Computed values

Q: What does r2SCAN give for an ordered alloy with Zn on 1 of 16 Mo sites in Mo (Im-3m) (neutral Mo15Zn cell of symmetry Pm-3m) (remark: good to about 1 Å³)?
A: The volume difference from the pure host crystal per zinc atom is -1.5 Å³.